V5O12 (space group P21/c) / r²SCAN+U / E_form: -2.30 eV atom⁻¹
hexagonal In3 Mg3 Rh2 Ru1 (space group P6̄2m) / DFT (r2SCAN) / E_form: -0.29 eV atom⁻¹
orthorhombic Nb3 Ni1 (space group Cmmm) / DFT (r2SCAN) / E_form: -0.06 eV atom⁻¹
monoclinic Au1 La1 Sr1 Te3 (space group P2₁/m) / r²SCAN+rVV10 / E_form: -1.43 eV atom⁻¹
orthorhombic Al1 Fe6 Zn1 (space group Amm2) / DFT (r2SCAN) / E_form: -0.07 eV atom⁻¹
monoclinic Ag5 Ga4 Zn2 (space group C2/m) / DFT (r2SCAN) / E_form: 0.03 eV atom⁻¹
monoclinic Cl4 Cr1 Na1 (space group C2/c) / r²SCAN+U+rVV10 / E_form: -1.60 eV atom⁻¹
tetragonal Nb1 Ni12 Sn3 (space group P4/mmm) / DFT (r2SCAN) / E_form: -0.17 eV atom⁻¹
tetragonal barium pernitride (space group I4/mmm) / DFT (r2SCAN) / E_form: -0.68 eV atom⁻¹ [experiment: BaN2 (C2/c): formation enthalpy = -172 kJ/mol, or -0.594 eV/atom]
cubic Hf4 P1 Rh12 (space group Im3̄m) / DFT (r2SCAN) / E_form: -0.85 eV atom⁻¹
hexagonal Al1 Au1 Hf1 (space group P6̄2m) / DFT (r2SCAN) / E_form: -0.63 eV atom⁻¹
monoclinic C₇H₈ClN₃O₄ (space group Cc) / r²SCAN+rVV10 / E_form: -0.33 eV atom⁻¹
tetragonal As4 V5 (space group I4/m) / DFT (r2SCAN) / E_form: -0.60 eV atom⁻¹
hexagonal Nb2 Ru1 Zn3 (space group P6₃/mmc) / DFT (r2SCAN) / E_form: -0.17 eV atom⁻¹
rhombohedral Bi1 O6 Sb1 Zn2 (space group R3) / DFT (r2SCAN) / E_form: -1.50 eV atom⁻¹
monoclinic Ca2 Cu1 O6 Ru1 (space group C2) / r²SCAN+U / E_form: -1.95 eV atom⁻¹